{"formula": "zinc monosulfide (ZnS)", "sg": "P3m1", "xc": "r2SCAN", "elastic stiffness C11 [GPa]": 129, "elastic stiffness C12 [GPa]": 59.9, "elastic stiffness C13 [GPa]": 45.1, "elastic stiffness C33 [GPa]": 147, "elastic stiffness C44 [GPa]": 30.6, "elastic stiffness C14 [GPa]": 0.0}
{"formula": "magnesium molybdenum nitride Mg3MoN3", "sg": "Cmcm", "xc": "r2SCAN", "elastic stiffness C44 [GPa]": 77.4, "elastic stiffness C55 [GPa]": 81.7, "elastic stiffness C66 [GPa]": 124}